First-principles data

According to r²SCAN, the (110) facet of CuBe2GaS4 in I-42m has a surface energy σ of 0.61 J m⁻².

According to HSE06, Mg5SeS4 in I4/mmm has a mean atomic volume of 18.1 Å^3/atom.

According to r2SCAN+rVV10, LiCdCl3 in Pnma has a magnetic moment of 0.00 μ_B/atom.

At the r2SCAN0 level, Lu2CdO4 in Fd-3m shows a ΔHf of -3.10 eV per atom.

According to r²SCAN, Zr2MoPd in Fm-3m has a shear modulus μ of 64 GPa and a Young's modulus of elasticity of 170 GPa.

According to r²SCAN, Cs10Mo6N15 in R-3c has a phonon mean-free-path at a normalised accumulated thermal conductivity of 0.5 at 300 K (Peierls–Boltzmann equation, r²SCAN) of 2.1 nm and a four-phonon (4ph) share of scattering among the phonons responsible for heat transport at 300 K from the Peierls–Boltzmann equation in r2SCAN of 18.3 %.

At the r²SCAN level, Na3Sn5 in I4/mmm shows a crystallographic density Dx of 5.32 g/cm³, an energy relative to competing phases of 94 meV/atom, a cohesive energy per atom of 2.57 eV per atom and a DOS at the Fermi level of 0.43 per eV per atom.

At the r²SCAN level, CsCl-type HfRu shows a crystallographic density Dx of 13.77 g/cm³, an energy relative to competing phases of -289 meV/atom, a cohesive energy per atom of 7.19 eV per atom and a DOS at the Fermi level of 0.17 per eV per atom.